## O9 P2 Ti2 (space group P-1)
r2SCAN results
conduction-band effective mass 7° off the ac-plane normal: 12 m_e
electron m* at 18° relative to the a axis: 26 m_e
conduction-band effective mass at 5° from [10−1]: 34 m_e

## Ba2MgAsP (space group Cmc21)
r²SCAN+rVV10 results
electron effective mass along the a axis: 0.26 m_e
me*[001]: 0.72 m_e
electron effective mass along [010]: 0.94 m_e

## CaMg7Si8O24 (space group P1)
r2SCAN results
electron m* at 3° relative to the a axis: 0.43 m_e
electron effective mass at 4° from the b axis: 0.46 m_e
effective mass of electrons at an angle of 3° to the normal of the ab plane: 0.48 m_e

## Cl1 H3 K4 (space group Cmmm)
r²SCAN+rVV10 results
electron effective mass along the a axis: 0.49 m_e
me*[001]: 0.97 m_e
electron effective mass along [010]: 1.5 m_e

## C11H8N2S (space group P21)
r²SCAN+rVV10 results
electron effective mass along the a axis: 2.1 m_e
electron effective mass along [010]: 6.4 m_e
effective electron mass along c*: 7.0 m_e

## Ca2 O9 Sr1 Te3 (space group P21)
r2SCAN results
electron effective mass along the a axis: 1.4 m_e
electron effective mass along [010]: 2.5 m_e

## In5 S12 Y3 (space group P21/m)
r2SCAN results
electron effective mass along [010]: 0.54 m_e
me* along [10−1]: 0.76 m_e
electron eff. mass (27° off the (100) normal): 6.2 m_e

## N2 Sr1 Th1 (space group P63/mmc)
r2SCAN results
electron eff. mass (ab plane): 0.64 m_e
me*[001]: 0.42 m_e

## Au1 La1 N1 (space group I4/mmm)
r2SCAN results
electron eff. mass (ab plane): 0.36 m_e
me*[001]: 35 m_e

## Ge1 H2 O4 Sr1 (space group I-42d)
r2SCAN results
electron eff. mass (ab plane): 0.43 m_e
me*[001]: 0.46 m_e

## aluminum telluride (Al2Te3) (space group Cc)
r²SCAN+rVV10 results
electron effective mass along [010]: 0.44 m_e
effective electron mass along c*: 0.45 m_e
electron effective mass along the a axis: 0.90 m_e

## RbTlClF (space group P3m1)
r²SCAN+rVV10 results
electron eff. mass (ab plane): 0.69 m_e
me*[001]: 19 m_e

## Co1 Nd2 O6 Pt1 (space group P21/c)
r²SCAN+U results
electron effective mass along [010]: 1.7 m_e
electron m* at 10° relative to the a axis: 3.0 m_e
effective mass of electrons at an angle of 10° to the normal of the ab plane: 6.1 m_e

## I7 O1 V3 (space group P3m1)
r²SCAN+U+rVV10 results
electron eff. mass (ab plane): 3.0 m_e

## Ag1 K3 Se8 Sn3 (space group P4/nbm)
r²SCAN+rVV10 results
electron eff. mass (ab plane): 0.78 m_e
me*[001]: 0.37 m_e

## Mo1 Se1 Te3 W1 (space group P3m1)
r²SCAN+rVV10 results
electron eff. mass (ab plane): 0.31 m_e